Simulation summary

1. HfZrO4 (Pc), Al on Zr's site next to Y on Hf's site, polar orthorhombic phase, Hf and Zr in alternate (001) planes, charge 0, atom: Al with 6 O at 1.84 to 2.08 Å, part of the defect: r²SCAN ΔSCF (remark: such values missed their lab check, which had only other elements) core-level Al 2p binding-energy shift (relative to Al on Hf's site at charge -1) 0.16 eV, initial-state part of the Al 2p shift (relative to Al on Hf's site at charge -1) 0.07 eV, final-state (screening) part of the Al 2p shift (relative to Al on Hf's site at charge -1) 0.09 eV
2. reaction IrCp(CO)2* → Ir(CO)2* + (Cp)* on Ir(211) precovered with 7.7 CO per nm², 1.82 nm² cell: rev-vdW-DF2 (remark: this method missed its lab check on clean surfaces' barriers; the saddle has no imaginary mode on a rigid slab; the clean surface's value is doubtful) energy of the transition state less that on the clean surface, both relative to the gas 2.09 eV
3. HfO2 on Si(001), O atom (bonded to 3 Hf at 1.98 to 2.27 Å; 3.7 Å from the defect's centre; 2.1 Å into the amorphous HfO2 from the interface) at an O vacancy (charge +2; 2.7 Å into the amorphous HfO2 from the interface) in a stack: PBEsol ΔSCF on HSE06 geometries (remark: atoms' shifts narrowly missed their lab check; one small model of the interface; includes a wider rearrangement of the stack; atoms move off their sites) core-level O 1s binding-energy shift (relative to the same atom without the defect) 0.52 eV, initial-state part of the O 1s shift (relative to the same atom without the defect) 0.65 eV, final-state (screening) part of the O 1s shift (relative to the same atom without the defect) -0.13 eV
4. transition state of the gas-phase ligand metathesis of TaH3I2 with SiH4 yielding TaH4I and SiH3I, singlet path: ωB97X-D3(BJ) Ta-I distance (breaking bond) 2.80 Å, Ta-I Mayer bond order (breaking bond) 0.63, Si-H distance (breaking bond) 1.63 Å, Si-H Mayer bond order (breaking bond) 0.51, Ta-H distance (forming bond) 1.87 Å, Ta-H Mayer bond order (forming bond) 0.40
5. alpha-Al2O3 (R-3c), Nb on Al's site, net spin 2 μB at charge 0 and 3 μB at charge -1: DFT (r2SCAN) (remark: this method missed its lab check) transition level above valence band (0/-1) 5.38 eV, transition level below conduction band (0/-1) 1.77 eV
6. Si(111), with one OH on each top Si atom, ordered monolayer of the aminosilane C10H17NSi (O-H* + R-SiMe2(NMe2) → O-SiMe2R* + HNMe2, R = phenyl): r²SCAN+rVV10 on rev-vdW-DF2 geometries (remark: not checked against measurements; a small difference, which magnifies errors) reaction energy per added molecule (on going from 2.23 to 2.61 per nm², negative if favourable) -0.5 eV
7. 2H-phase WS2 (P63/mmc) with 1% F-for-S substitution (dopant concentration 3.7×10²⁰ cm⁻³), bulk layered crystal, periodic array of neutral dopants, at the undoped r2SCAN+rVV10 lattice, site symmetry m, no spin-orbit coupling: TASK on r²SCAN+rVV10 geometries (remark: not checked against measurements; another form is close in energy, and other methods may prefer it) theoretical mean energy of the majority-spin impurity band in the gap (above the valence band edge) 0.32 eV, theoretical bottom of the majority-spin impurity band in the gap (above the valence band edge) 0.31 eV, theoretical top of the majority-spin impurity band in the gap (above the valence band edge) 0.32 eV, filling of the majority-spin impurity band in the gap 100 %, share on F of the majority-spin impurity band in the gap 6 %, share on F's neighbors of the majority-spin impurity band in the gap 62 %
8. indium cluster (n = 2) on a bare RuAl(110) substrate, lowest form found, unreacted with the surface: RPBE (remark: the same calculation in r2SCAN+rVV10 missed its lab check) binding energy per atom against isolated adatoms (positive if bound) 0.00 eV, energy to detach one atom as an isolated adatom 0.01 eV, binding energy per atom against free atoms (positive if bound) 2.71 eV